First-principles data

DFT-r2SCAN predicts that the C_Ga substitutional defect near the Al2O3/GaN(0001) interface (d = 1.3 Å into GaN, interface 1: Ga-polar GaN(0001)/Al2O3) (remark: one site in one model; the same calculation in HSE06 missed its lab check) has a trap energy ET − EV for the +1/0 transition, with respect to the GaN valence band of 2.04 eV.
DFT-r2SCAN gives the (210) surface of LiF (lithium fluoride) (space group Fm-3m) (16.1 Å slab model cleaved across an interlayer gap of 0.89 Å, relaxed with (1×1) periodicity, each face ending in Li and F, Li atom 1.67 Å deeper than the atom nearest the vacuum) an out-of-plane displacement Δz from the bulk site (positive outward) of 0.12 Å, an in-plane displacement from the bulk position of 0.01 Å, a q_Bader of 0.91 e and a shortest lithium-fluorine distance of 1.909 Å.
ωB97X-D3(BJ) predicts that the gas-phase protolysis Pt(CH3)2(cod) + HN(CH3)2 → Pt(N(CH3)2)(CH3)(cod) + CH4 (cod: 1,5-cyclooctadiene) has a R_Pt–C (reacting bond in reactant 1) of 2.06 Å, a Mayer bond index for the Pt-C bond that reacts in the first reactant of 0.93, a q(Pt) (Hirshfeld, reactant 1) of 0.36 e, an internuclear distance of the reacting H–N bond in the second reactant of 1.01 Å and a Mayer bond order of the second reactant's reacting hydrogen–nitrogen bond of 0.98.
ωB97M-V//r²SCAN+rVV10 gives the reaction Zn(C2H5)2(g) → ZnC2H5* + C2H5* (dissociative adsorption; ZnC2H5 goes to the As atom and C2H5 to the Ga atom) at two top atoms that face each other across a trough (bare Ga and bare As) on bare GaAs(110) (1.35 nm² surface cell) (remark: not checked against measurements) an adsorption energy before reaction (negative if bound) of -0.97 eV and a reaction energy relative to the separated reactants of -1.11 eV.
DFT-HSE06 predicts that the Fe_Hf defect in zircon-type hafnium orthosilicate (lowest-energy configuration for each charge state) (remark: the spin is unsure; the supercell may bias an open shell's anisotropy; not checked against measurements) has a (0/-1) charge transition level above the VBM at -1.5% hydrostatic volume change of 0.632 eV, a (0/-1) charge transition level above the VBM at +1.5% hydrostatic volume change of 0.655 eV, an ε(0/-1) − E_VBM at -2% biaxial (001) strain of 0.643 eV, an ε(0/-1) − E_VBM at +2% biaxial (001) strain of 0.642 eV, an ε(0/-1) − E_VBM for the lowest-energy orientation under [100] uniaxial stress at -1% strain of 0.654 eV and an ε(0/-1) − E_VBM for the lowest-energy orientation under [100] uniaxial stress at +1% strain of 0.655 eV.
PBEsol ΔSCF on r²SCAN+rVV10 geometries predicts that an F atom (bonded to Si, and to Hf of the surface; F-Si 1.71 Å, F-surface Hf 2.20 Å) of intact adsorbed SiF4 on bare monoclinic HfO2(001) (coverage 0.95 per nm²) (remark: not checked against measurements; the surface is metastable, as it has a lower form; at best metastable, as a reacted form is lower; a bond of the surface opens) has a F 1s core-level shift (CLS) from the line of F bound to Si in gas-phase SiF4 of -1.51 eV.
rev-vdW-DF2 gives the reaction H2* + Cl* → HCl* + H* on Co/Si-terminated CoSi(100) precovered with 8.5 Cl per nm² (surface cell area 1.17 nm²) (remark: this method missed its lab check on clean surfaces' barriers; the barrier may be too high, as the path starts above the reactants' lowest state; the surface itself rearranges; it binds differently on the clean surface; the clean surface's value is doubtful) a ΔETS relative to the clean surface (gas-phase reference for both) of 1.63 eV.
TASK predicts that N_O point defect close to the interface of amorphous SiO2 on amorphous InGaZnO4 (within non-crystalline InGaZnO4, 3.0 Å from interface no. 1) (remark: one site in one model; a metastable level in HSE06; includes a wider rearrangement of the stack; its depth differs with its charge; the same calculation in HSE06 missed its lab check) has a (+1/0) charge transition level above the a-InGaZnO4 VBM of 1.26 eV.
rev-vdW-DF2//r²SCAN+rVV10 gives WF6 adsorbed on chlorinated α-Al2O3(0001) bearing 5.1 terminal Cl and 5.1 bridging OH per nm² (adsorbed as the whole molecule, 0.73 per square nanometre) (remark: not checked against measurements; at best metastable, as a reacted form is lower in r2SCAN+rVV10) an adsorption energy, negative when adsorption is favourable of -0.15 eV.
r²SCAN+rVV10 gives ZrS2 under PtSSe (Se-Pt-S from the bottom), AbC CaB-stacked bilayer (anion positions in capital letters, lowest plane first, strained to remove the lattice mismatch) (remark: not checked against measurements) an E − E(AbC AbC) of 82.21 meV per unit cell, an interlayer spacing d (between the facing atomic planes) of 3.680 Å and an electrostatic potential difference (vacuum above minus vacuum below) of -591.3 mV.
LAK ΔSCF on r²SCAN geometries predicts that a Ga atom (with a share of the trapped electrons; neighbours O at 1.88, 1.91 and 1.92 Å; nearest metal Zn at 2.58 Å; 1.63 Å from the defect) at an O vacancy with one H 2.2 Å away (charge -1; as H on metal; the missing O was bonded to 2 Ga and 1 Zn; the metals nearest to the vacant site are Ga at 1.6 Å, Zn at 1.7 Å, Ga at 2.7 Å, Zn at 3.1 Å and Zn at 3.2 Å) in In-Ga-Zn oxide (amorphous, 1:1:2 metal atomic ratio) (remark: not checked against measurements; a learned potential made the glass; metals trap two of the electrons, and in HSE06 such forms are almost never as stable as charge +1; includes a lasting rearrangement of the glass; without the cell's charged background, about 0.2 eV higher per unit of positive charge) has a ΔBE(Ga 2p) relative to the Ga mean in the defect-free film of -0.58 eV.
transition-state theory on HSE06-D3(BJ)//r²SCAN+rVV10 gives the reaction PH3(g) → PH2* + H* (dissociative adsorption; PH2 goes to the Ga atom and H to the Sb atom) at two bonded surface atoms (bare Ga and bare Sb) on clean GaSb(110) (1.58 nm² cell) (remark: r2SCAN+rVV10 missed its lab check on barriers) a log10(rate/s⁻¹) per free site from the gas at 1 Torr, 400 °C of -1.4, a log10(rate/s⁻¹) per free site from the gas at 1 Torr, 550 °C of -0.6, a log10(rate/s⁻¹) per free site from the gas at 1 Torr, 700 °C of 0.0, a log10 k_ads→TS (k in s⁻¹) at 400 °C of 2.1, a log10 k_ads→TS (k in s⁻¹) at 550 °C of 4.1 and a log10 k_ads→TS (k in s⁻¹) at 700 °C of 5.4.
DFT-PBEsol predicts that Cu randomly substituted for Si in NiSi2 (nickel disilicide) (space group Fm-3m) (concentration 9% on the silicon sublattice, 5.8 per 100 sites overall) has a root mean square deviation (RMSD) of atomic positions from the lattice sites of 0.08 Å and a maximum principal strain relative to the perfect crystal at equal volume, in any cell, ±2 percentage points of 0.5 %.
HISS predicts that Ca on Ga's site next to a vacancy of Ga in beta-Ga2O3 (space group C2/m) (on the Ga site with 4 O neighbours at a mean 1.84 Å and the Ga site with 6 O neighbours at a mean 2.00 Å, net spin 1 μB at charge +1 and 2 μB at charge 0) (remark: the same atoms are lower as another defect; the spin is unsure; may be a broken-symmetry spin state; the carrier's state changes on the way, so the curve is extrapolated; from an extrapolated curve; such barriers missed their lab check, and real ones can be far lower) has a classical electron trapping barrier from configuration-coordinate potential energy curves, defect charge +1 before capture of 0.93 eV.
r²SCAN+rVV10 predicts that Ge dangling bond with two Ge and one O back bonds near the Ge(001)/HfO2 interface (0.4 Å into the Ge from interface 2, the lower (001) face of Ge against HfO2, total charge 0, reaction: among the atoms of Ge-H + HF, a step that breaks Ge-H, O-Hf, Hf-O, O-H and Hf-F and forms Ge-F, Hf-O and H-H) (remark: one path at one site in one model; a more direct path may be much lower; an end point may not be fully relaxed; may include a change elsewhere in the stack; more than one step, with one saddle converged; not checked against measurements) has an energy at the top of the reaction barrier, taking the isolated uncharged passivated site plus HF in vacuum as zero of -0.01 eV.
LAK + Landauer transport predicts that the N-terminated rock-salt TaN(111) / hcp Ru(0001) junction (listed from the bottom up, matched at 3:4 surface cells, strained by up to 0.2%, each crystal's close-packed rows turned from the last one's by 30°) (remark: the same calculation in r2SCAN missed its lab check on sharp joins of pure metals; an idealized interface; a layer is distorted or partly rebuilt) has a RA product of 7.44 fΩ m², an average reflected fraction of electrons incident from the lower TaN crystal of 92.6 %, a ⟨R⟩ for electrons impinging from the top Ru lead of 92.6 % and a Landauer conductance per unit cross-sectional area of 0.1244 ×10¹⁵ S/m².
TASK predicts that the Ga_Si defect near the interface of SiO2 with the polar faces of GaN (amorphous SiO2 on GaN(0001) (Ga face), interface no. 1, 3.5 Å from the interface into the SiO2, site with 4 O nearest neighbours) (remark: one site in one model; shallow levels aren't counted) has a thermodynamically stable charge state for all Fermi levels in the GaN gap of -1 e.
DFT-r2SCAN predicts that a Zn atom (with a share of the trapped electrons; neighbours O at 1.86 and 2.01 Å; H at 2.00 Å; nearest metal In at 2.57 Å; 2.0 Å from the defect) at an O vacancy holding one H (charge -1; as H on metal; the missing O was bonded to 1 In and 3 Zn; nearest metals Zn at 1.7 Å, Zn at 1.9 Å, Zn at 2.0 Å, In at 2.4 Å and Zn at 3.6 Å) in amorphous In-Ga-Zn oxide (In:Ga:Zn = 1:1:4) (remark: a learned potential made the glass; it may ionize in a larger cell; metals trap two of the electrons, and in HSE06 such forms are almost never as stable as charge +1; includes a lasting rearrangement of the glass) has a number of s electrons gained within the atom's sphere on introducing the defect of 0.06.
ωB97M-V/SMD//B3LYP-D4 gives the third intermediate in the aqueous cleavage of the Si-O bond of SiF3-OAl(OH)2(H2O) (a cluster model of a silicate of Al) by water (helped by H3PO4) (3 further explicit waters, etchant at 1 mol/L, associative path; at this point: adduct) a Si-O Wiberg bond order (bond to the leaving group) of 0.45, an IAO atomic charge at the Si centre of 1.94 e and a leaving-oxygen IAO charge of -0.86 e.
LAK on r²SCAN geometries gives a hydroxyl's H at an O vacancy holding two H (charge +2) in non-crystalline In-Zn oxide of metal composition In:Zn = 2:1 (remark: such values missed their lab check, which had only other elements; a learned potential made the glass; some sites include a lasting rearrangement of the glass) a mean magnitude of the ²H quadrupolar coupling constant C_Q over 8 sites of 0.247 MHz, a smallest absolute ²H quadrupole coupling constant C_Q among 8 sites of 0.135 MHz, an upper end of the range of ²H C_Q magnitudes at 8 sites of 0.305 MHz and a standard deviation (1σ) of the magnitude of the ²H quadrupolar coupling constant C_Q over 8 sites of 0.056 MHz.
harmonic transition-state theory on RPBE//rev-vdW-DF2 predicts that the elementary step HCO* → CO* + H* on the Al/Cu-terminated θ-CuAl2(101) surface (remark: the surface itself rearranges) has a lg(k_fwd/s⁻¹) at 200 °C of 9.6, a lg(k_fwd/s⁻¹) at 300 °C of 10.6 and a lg(k_fwd/s⁻¹) at 400 °C of 11.2.
r²SCAN+rVV10 with HSE06 band edges predicts that the Co_i defect in 2H-molybdenum ditelluride (each chemical potential set to the energy per atom of the pure element) (remark: a lower state may be missing; not checked against measurements) has a formation energy (EF = Eg/2) of 1.43 eV and an equilibrium charge state for a mid-gap Fermi level of 0.00 e.
ωB97M-V/SMD//B3LYP-D4 predicts that the reaction of the F⁻ anion with the silicon nitride model compound Si(NH2)2(OH)-NHSiH3 to break the Si–N bond under aqueous conditions (1 M etchant, 6 more waters treated explicitly, associative channel) (remark: this method missed its lab check; in ωB97M-V/SMD it lies below a neighboring minimum, so is no barrier from that side) has a G_rel of the 3rd TS (Si–N bond scission with H transfer, T = 25 °C, zero at isolated reactants) of 40.2 kJ mol⁻¹.
DFT-HSE06 predicts that polar orthorhombic (Pca21) HfO2 with La on 12.5% of the cation sites and F on 6.25% of the anion sites (stress-free, one quasi-random Hf28La4O60F4 cell) (remark: not checked against measurements) has a one third of the trace of the optical dielectric tensor of 4.27.